DFT results

According to r²SCAN+rVV10, IrIn6Bi2 (space group Amm2) has a permittivity at 633 nm (ε1) of -13 and a permittivity at 633 nm (ε2) of 33.
According to r2SCAN meta-GGA, Pt₃AgB (space group P6̄m2) has a permittivity at 633 nm (ε1) of -9.4 and a permittivity at 633 nm (ε2) of 19.
According to r²SCAN+rVV10, YZrTe₃ (space group C2/m) has a permittivity at 633 nm (ε1) of 9.7 and a permittivity at 633 nm (ε2) of 9.5.
According to r2SCAN meta-GGA, CaScAu₂Ga₂ (space group P3̄m1) has a permittivity at 633 nm (ε1) of 3.1 and a permittivity at 633 nm (ε2) of 20.
At the r2SCAN meta-GGA level, Ir2InB (space group Imm2) shows a permittivity at 633 nm (ε1) of 3.9 and a permittivity at 633 nm (ε2) of 20.
At the r2SCAN meta-GGA level, Ca₂Pd₅Ge₂ (space group P4/mmm) shows a permittivity at 633 nm (ε1) of -8.4 and a permittivity at 633 nm (ε2) of 18.
At the r2SCAN meta-GGA level, Y₂Ru₃Sn₅ (space group Ibam) shows a permittivity at 633 nm (ε1) of 11 and a permittivity at 633 nm (ε2) of 19.
At the r2SCAN meta-GGA level, LaZn₅ (space group P6/mmm) shows a permittivity at 633 nm (ε1) of -0.93 and a permittivity at 633 nm (ε2) of 28.